- amorphous As2Se3, one H2O molecule, at one cell's bottleneck, centred 1.99 Å from the nearest atom of the undisturbed glass, closest contact H to Se 2.32 Å: rev-vdW-DF2 on r2SCAN+rVV10 geometries (remark: not checked against measurements; a learned potential made the glass; one of the path's saddles is unconfirmed, so the barrier may be too low; a lower path may be missing) overall permeation barrier along the optimal minimum-energy path (MEP) through the glass, referenced to the isolated gas species 0.26 eV, overall diffusion barrier along the optimal minimum-energy path (MEP) through the glass, referenced to the lowest-energy site 0.80 eV
- borosilicate glass with four B to 15 Si (modelled as Si30B8O72), one NH3 molecule, at one cell's bottleneck, in a ring of 7 Si, 1 B and 8 O atoms, centred 2.19 Å from the nearest atom of the undisturbed glass, closest contact H to O 2.04 Å: r2SCAN on r2SCAN+rVV10 geometries (remark: not checked against measurements; the glass is a bond-switching model; a lower path may be missing) overall permeation barrier along the optimal minimum-energy path (MEP) through the glass, referenced to the isolated gas species 1.07 eV, overall diffusion barrier along the optimal minimum-energy path (MEP) through the glass, referenced to the lowest-energy site 1.92 eV
- amorphous ZrSiO4, one triplet O2 molecule, at one cell's bottleneck, in a ring of 1 Zr, 5 Si and 6 O atoms, centred 1.55 Å from the nearest atom of the undisturbed glass, closest contact O to Zr 2.33 Å: rev-vdW-DF2 on r2SCAN+rVV10 geometries (remark: not checked against measurements; a learned potential made the glass; the search can miss sites where the gas takes an electron or reacts; a lower path may be missing) overall permeation barrier along the optimal minimum-energy path (MEP) through the glass, referenced to the isolated gas species 2.09 eV, overall diffusion barrier along the optimal minimum-energy path (MEP) through the glass, referenced to the lowest-energy site 2.20 eV